First-principles data

According to r²SCAN, ordered Mo0.5W0.5O3 (space group P4/mmm, #123) has an energy of mixing from WO3 and MoO3 in the Pm-3m structure of 1.484 meV/atom. At the r²SCAN level, Mo2WO9 (space group P-3m1) (remark: doubtful: the cell and its end members may not have kept one structure) shows an energy of mixing from WO3 and MoO3 in the Pm-3m structure of 1.381 meV/atom. According to CHGNet 0.3.0 (machine-learned potential), ordered Mo0.25W0.75O3 (space group Im-3m, #229) (remark: doubtful: the cell and its end members may not have kept one structure) has an energy of mixing from WO3 and MoO3 in the Pm-3m structure of -4.191 meV/atom.